C11H14N2OS (P-1)
functional: r²SCAN+rVV10
Bader volume averaged over C sites: 9.5 Å³
Bader volume averaged over H sites: 6.2 Å³
Bader volume averaged over O sites: 16.5 Å³
Bader volume averaged over N sites: 13.4 Å³
Bader volume averaged over S sites: 30.2 Å³

NbVW4Mo2 (P-4m2)
functional: r²SCAN
Bader volume averaged over Nb sites: 13.4 Å³
Bader volume averaged over V sites: 10.5 Å³
Bader volume averaged over W sites: 17.5 Å³
Bader volume averaged over Mo sites: 15.9 Å³

U<sub>3</sub>Np<sub>2</sub>P<sub>2</sub> (C2/m)
functional: r²SCAN
Bader volume averaged over U sites: 20.5 Å³
Bader volume averaged over Np sites: 19.0 Å³
Bader volume averaged over P sites: 19.3 Å³

K<sub>2</sub>NpSnS<sub>4</sub> (P2/m)
functional: r²SCAN+rVV10
Bader volume averaged over K sites: 21.1 Å³
Bader volume averaged over Np sites: 19.7 Å³
Bader volume averaged over Sn sites: 22.6 Å³
Bader volume averaged over S sites: 32.0 Å³

Ca<sub>3</sub>LaAu<sub>2</sub> (Pmc2<sub>1</sub>)
functional: r²SCAN
Bader volume averaged over Ca sites: 17.4 Å³
Bader volume averaged over La sites: 32.8 Å³
Bader volume averaged over Au sites: 48.2 Å³

Tl2Zn3RuF12 (R-3m)
functional: r²SCAN
Bader volume averaged over Tl sites: 34.2 Å³
Bader volume averaged over Zn sites: 8.6 Å³
Bader volume averaged over Ru sites: 10.6 Å³
Bader volume averaged over F sites: 14.6 Å³

RbCuSb<sub>2</sub>Se<sub>4</sub>·H<sub>2</sub>O (Pnma)
functional: r²SCAN
Bader volume averaged over Rb sites: 27.9 Å³
Bader volume averaged over Cu sites: 14.8 Å³
Bader volume averaged over Sb sites: 23.8 Å³
Bader volume averaged over O sites: 20.6 Å³
Bader volume averaged over H sites: 2.7 Å³
Bader volume averaged over Se sites: 31.8 Å³

Nb<sub>5</sub>Ag (Cmmm)
functional: r²SCAN
Bader volume averaged over Nb sites: 17.4 Å³
Bader volume averaged over Ag sites: 19.9 Å³